DFT results

DFT (r2SCAN) gives Mo₂CoPt in Pmmm a Mo 4d orbital occupancy per atom of 5.3, an occupied Mo 4d band center relative to the Fermi level of -2.89 eV, a Co 3d orbital occupancy per atom of 7.7, an occupied Co 3d band center relative to the Fermi level of -2.48 eV, a Pt 5d orbital occupancy per atom of 8.8 and an occupied Pt 5d band center relative to the Fermi level of -4.38 eV.